According to r2SCAN meta-GGA, Os on Ti's site in amorphous TiO2 (mean over sites) (remark: the same calculation in HSE06 failed its lab check; a learned potential made the glass) has a transition level above valence band (+2/+1) of 1.27 eV, a transition level above valence band (+1/0) of 2.05 eV, a transition level above valence band (0/-1) of 2.48 eV, a transition level above valence band (-1/-2) of 2.66 eV and a transition level above valence band (0/-2) of 2.57 eV.
At the HSE06 hybrid DFT level, Os on Ta's site in amorphous Ta2O5 (mean over sites) (remark: this method failed its lab check; a learned potential made the glass) shows a transition level above valence band (+1/0) of 2.18 eV, a transition level below conduction band (+1/0) of 2.71 eV, a transition level above valence band (0/-1) of 3.09 eV, a transition level below conduction band (0/-1) of 1.80 eV, a transition level above valence band (-1/-2) of 3.70 eV and a transition level below conduction band (-1/-2) of 1.19 eV.
According to r2SCAN meta-GGA, Re on Al's site in amorphous Al2O3 (mean over sites) (remark: the same calculation in HSE06 failed its lab check; a learned potential made the glass) has a transition level above valence band (+3/+2) of 0.11 eV, a transition level above valence band (+2/+1) of 1.15 eV, a transition level above valence band (+1/0) of 2.74 eV and a transition level above valence band (0/-1) of 3.53 eV.
At the HSE06 hybrid DFT level, the $\mathrm{Yb_{Si}}$ defect in amorphous Si$_{42.86}$N$_{57.14}$ (mean over sites) (remark: this method failed its lab check in oxides; a learned potential made the glass) shows a transition level above valence band (0/-1) of 0.80 eV, a transition level below conduction band (0/-1) of 3.41 eV, a transition level above valence band (-1/-2) of 3.82 eV and a transition level below conduction band (-1/-2) of 0.39 eV.
At the HSE06 hybrid DFT level, the $\mathrm{Ti_{Al}}$ defect in amorphous Al$_{42.86}$N$_{14.29}$O$_{42.86}$ (mean over sites) (remark: this method failed its lab check in oxides; a learned potential made the glass) shows a transition level above valence band (+1/0) of 2.67 eV, a transition level below conduction band (+1/0) of 1.90 eV, a transition level above valence band (0/-1) of 4.46 eV and a transition level below conduction band (0/-1) of 0.11 eV.
At the r2SCAN meta-GGA level, the $\mathrm{Mo_{Zr}}$ defect in amorphous Zr$_{33.33}$O$_{66.67}$ (mean over sites) (remark: the same calculation in HSE06 failed its lab check; a learned potential made the glass) shows a transition level above valence band (+2/+1) of 1.78 eV, a transition level above valence band (+1/0) of 2.31 eV and a transition level above valence band (0/-1) of 2.98 eV.
According to r2SCAN meta-GGA, the $\mathrm{P_{Al}}$ defect in amorphous Zr$_{18.18}$Al$_{18.18}$O$_{63.64}$ (mean over sites) (remark: the same calculation in HSE06 failed its lab check; a learned potential made the glass) has a transition level above valence band (+2/+1) of 3.37 eV, a transition level above valence band (+1/0) of 2.16 eV, a transition level above valence band (0/-1) of 3.61 eV and a transition level above valence band (+2/0) of 2.76 eV.
According to HSE06 hybrid DFT, Si on O's site in amorphous HfAl2O5 (mean over sites) (remark: this method failed its lab check; a learned potential made the glass) has a transition level above valence band (-1/-2) of 4.36 eV, a transition level below conduction band (-1/-2) of 1.37 eV, a transition level above valence band (+2/0) of 3.96 eV, a transition level below conduction band (+2/0) of 1.77 eV, a transition level above valence band (0/-2) of 4.47 eV and a transition level below conduction band (0/-2) of 1.26 eV.
According to r2SCAN meta-GGA, the $\mathrm{Cl_{O}}$ defect in amorphous Hf$_{18.18}$Si$_{18.18}$N$_{18.18}$O$_{45.45}$ (mean over sites) (remark: the same calculation in HSE06 failed its lab check in oxides; a learned potential made the glass) has a transition level above valence band (+1/0) of 2.74 eV, a transition level above valence band (0/-1) of 2.24 eV and a transition level above valence band (+1/-1) of 2.44 eV.
According to HSE06 hybrid DFT, the $\mathrm{Ti_{Mg}}$ defect in amorphous Al$_{28.57}$Mg$_{14.29}$O$_{57.14}$ (mean over sites) (remark: this method failed its lab check; a learned potential made the glass) has a transition level above valence band (+2/+1) of 2.62 eV, a transition level below conduction band (+2/+1) of 2.56 eV, a transition level above valence band (+1/0) of 4.35 eV and a transition level below conduction band (+1/0) of 0.82 eV.